Calculated properties

- H_i in a melt-quenched a-InGaZnO4 model, dT/dt = -270 K/ps during the quench, mean over samples: hybrid DFT (HSE06) (remark: a learned potential made the glass; the activation energy is too high, to judge by measurements) long-range diffusion barrier relative to the most stable site, q = +1 1.38 eV